1. gaseous MoSCl3, name: trichlorosulfidomolybdenum: r2SCAN-D4//ωB97X-D3(BJ) (remark: not checked against measurements) vertical ionization energy 8.18 eV, adiabatic ionization potential 8.05 eV, vertical electron affinity 2.56 eV, adiabatic electron affinity 2.95 eV, anion VDE 3.11 eV
2. gaseous Hf(OiPr)4, name: tetraisopropoxohafnium: B2GP-PLYP-D3(BJ)//ωB97X-D3(BJ) (remark: not checked against measurements) vertical ionization energy 9.19 eV, adiabatic ionization potential 8.73 eV
3. gaseous Al(O2CH)2, name: bis(formato)aluminium: r2SCAN-D4//ωB97X-D3(BJ) (remark: not checked against measurements) vertical ionization energy 7.75 eV, adiabatic ionization potential 6.24 eV, vertical electron affinity 0.46 eV, adiabatic electron affinity (anion optimises to a rearranged structure) 1.30 eV, vertical electron detachment energy of the rearranged anion 3.00 eV
4. gaseous VO(OH)3, name: trihydroxooxovanadium: PBE0-D3(BJ)//ωB97X-D3(BJ) (remark: not checked against measurements) vertical ionization energy 11.22 eV, adiabatic ionization potential 10.96 eV, vertical electron affinity 0.52 eV, adiabatic electron affinity 1.49 eV, anion VDE 2.60 eV
5. gaseous AlH(CF3), name: hydrido(trifluoromethyl)aluminium: ωB97M-V//ωB97X-D3(BJ) (remark: not checked against measurements) vertical ionization energy 8.46 eV, adiabatic IP (cation undergoes rearrangement) 6.04 eV, vertical electron affinity 1.44 eV, adiabatic electron affinity 1.91 eV, anion VDE 2.26 eV
6. gaseous WI2, name: tungsten diiodide: PBE0-D3(BJ)//ωB97X-D3(BJ) (remark: not checked against measurements) vertical ionization energy 7.75 eV, adiabatic ionization potential 7.69 eV, adiabatic electron affinity 2.35 eV
7. gaseous styrene: ωB97M-V//ωB97X-D3(BJ) vertical ionization energy 8.44 eV, adiabatic ionization potential 8.25 eV
8. gaseous Fe(O2CH)2, name: bis(formato)iron: PBE0-D3(BJ)//ωB97X-D3(BJ) (remark: not checked against measurements) vertical ionization energy 9.16 eV, adiabatic ionization potential 8.73 eV, adiabatic electron affinity (anion optimises to a rearranged structure) 1.14 eV, vertical electron detachment energy of the rearranged anion 2.15 eV
9. gaseous SiH2(PMe3), name: dihydrido(trimethylphosphine)silicon: PBE0-D3(BJ)//ωB97X-D3(BJ) (remark: not checked against measurements) vertical ionization energy 7.21 eV, adiabatic ionization potential 6.51 eV
10. gaseous FeS2, name: iron disulfide: CCSD(T)//ωB97X-D3(BJ) (remark: not checked against measurements; a ground state's spin is unsure) vertical ionization energy 9.37 eV, adiabatic IP (cation undergoes rearrangement) 7.23 eV, vertical electron affinity 3.24 eV, adiabatic electron affinity 3.82 eV
11. gaseous Co(NO), name: nitrosylcobalt: ωB97M-V//ωB97X-D3(BJ) (remark: a ground state's spin is unsure; spin-contaminated; lacks the spin-orbit correction; a species has a lower electronic state than the one used; not a one-electron transition, so may not be a spectrum's first strong band) vertical ionization energy 8.02 eV
12. gaseous W(OMe)2, name: dimethoxotungsten: PBE0-D3(BJ)//ωB97X-D3(BJ) (remark: not checked against measurements; a ground state's spin is unsure) vertical ionization energy 6.38 eV, adiabatic ionization potential 6.34 eV
13. gaseous Ru(Me-amd)(CO), name: carbonyl(N,N'-dimethylacetamidinato)ruthenium: ωB97M-V//ωB97X-D3(BJ) (remark: not checked against measurements) vertical ionization energy 6.79 eV, adiabatic ionization potential 6.45 eV, adiabatic electron affinity 0.90 eV, anion VDE 1.48 eV
14. gaseous TiF4(PH3), name: tetrafluoro(phosphine)titanium: ωB97M-V//ωB97X-D3(BJ) (remark: not checked against measurements) vertical ionization energy 11.37 eV, adiabatic ionization energy (AIE) with the cation as a loose complex of fragments 9.65 eV, vertical electron affinity 0.62 eV, adiabatic electron affinity for forming the anion as weakly bound fragments 1.75 eV, negative-ion vertical detachment energy (ion made up of loosely held fragments) 2.93 eV
15. gaseous SnF2Cl2, name: dichlorodifluorotin: B2GP-PLYP-D3(BJ)//ωB97X-D3(BJ) (remark: not checked against measurements) vertical ionization energy 12.63 eV, adiabatic ionization potential 11.95 eV, vertical electron affinity 1.36 eV, adiabatic electron affinity 2.56 eV, anion VDE 3.86 eV
16. gaseous SiHFCl2, name: dichlorofluorosilane: ωB97M-V//ωB97X-D3(BJ) vertical ionization energy 12.20 eV, adiabatic ionization potential 11.54 eV, adiabatic electron affinity 0.24 eV